Sc₂Cu₅Al₅ (Pmmm) by r²SCAN -> reflectivity (450 nm) 52 %, reflectivity (550 nm) 52 %, reflectivity (633 nm) 53 %, reflectivity (650 nm) 53 %
Pd₂Au₈Zn (C2/m) by r²SCAN -> reflectivity (450 nm) 53 %, reflectivity (550 nm) 59 %, reflectivity (633 nm) 63 %, reflectivity (650 nm) 64 %
CuSbTe (Pnma) by r2SCAN+rVV10 -> reflectivity (450 nm) 45 %, reflectivity (550 nm) 41 %, reflectivity (633 nm) 43 %, reflectivity (650 nm) 42 %
Er2Ni2Ga (Immm) by r²SCAN -> reflectivity (450 nm) 52 %, reflectivity (550 nm) 53 %, reflectivity (633 nm) 55 %, reflectivity (650 nm) 56 %
Mg₁₂Pd₆Ga (R3̄) by r²SCAN -> reflectivity (450 nm) 61 %, reflectivity (550 nm) 68 %, reflectivity (633 nm) 72 %, reflectivity (650 nm) 73 %
Sc₂NiPd (P4/mmm) by r²SCAN -> reflectivity (450 nm) 31 %, reflectivity (550 nm) 38 %, reflectivity (633 nm) 46 %, reflectivity (650 nm) 48 %
MgRhSi3 (Imm2) by r²SCAN -> reflectivity (450 nm) 58 %, reflectivity (550 nm) 56 %, reflectivity (633 nm) 60 %, reflectivity (650 nm) 60 %
BaCu4Se4 (I4/m) by r²SCAN -> reflectivity (450 nm) 25 %, reflectivity (550 nm) 21 %, reflectivity (633 nm) 15 %, reflectivity (650 nm) 14 %
Sr2GaGe (P21/m) by r²SCAN -> reflectivity (450 nm) 45 %, reflectivity (550 nm) 44 %, reflectivity (633 nm) 44 %, reflectivity (650 nm) 42 %
LaCu₂Ga (P6₃/mmc) by r²SCAN -> reflectivity (450 nm) 45 %, reflectivity (550 nm) 59 %, reflectivity (633 nm) 59 %, reflectivity (650 nm) 59 %
LaMg5 (P6/mmm) by r²SCAN -> reflectivity (450 nm) 59 %, reflectivity (550 nm) 67 %, reflectivity (633 nm) 70 %, reflectivity (650 nm) 71 %
VCrP₂ (P3̄m1) by r²SCAN -> reflectivity (450 nm) 44 %, reflectivity (550 nm) 45 %, reflectivity (633 nm) 49 %, reflectivity (650 nm) 50 %